Computed values

ZnInGaO4 (R3m), Al on Ga's site; DD-RSH-CAM; distance from the Al atom to its nearest neighbour, O (charge +2): 1.75 Å; displacement of the Al atom from the lattice site (charge +2): 0.32 Å; distance from the Al atom to its nearest neighbour, O (charge +1): 1.81 Å; displacement of the Al atom from the lattice site (charge +1): 0.11 Å; distance from the Al atom to its nearest neighbour, O (charge 0): 1.85 Å; displacement of the Al atom from the lattice site (charge 0): 0.01 Å
baddeleyite (ZrO2), Al(i); DFT (r2SCAN); distance from the Al atom to its nearest neighbour, O (charge +3): 1.79 Å; distance from the Al atom to its nearest neighbour, O (charge +2): 1.81 Å; distance from the Al atom to its nearest neighbour, O (charge +1): 1.77 Å